First-principles data

crystal	symmetry	method	calculated bandgap energy [eV]
hexagonal Fe-Ni compound FeNi$_5$	P-62m, no. 189	PBEsol+SOC	0.0
tetragonal Mg-Ta-Cu compound MgTaCu$_2$	P4/mmm, no. 123	HSE06	0.0